First-principles data

When a-HfO2/a-In2O3 interface with a nearby oxygen vacancy (depth in a-HfO2 = 2.0 Å, relative to interface 1) is calculated with TASK (remark: one site in one model; shallow levels aren't counted; a lower structure may be missing), the stable charge across the gap of amorphous In2O3 is 2 e.